Simulation summary

| Crystal | Space group | System | Theory | Remark | (-/2-) thermodynamic transition level above the valence band edge [eV] | (-/2-) thermodynamic transition level below the conduction band edge [eV] |
|---|---|---|---|---|---|---|
| o-HfO$_{2}$ | Pca2$_{1}$, no. 29 | Sr at the Hf position, spin magnetic moments of 1 and 0 μB in charge states -1 and -2, respectively | HISS | one charge is never the lowest (negative U); this method missed its lab check | 1.56 | 5.41 |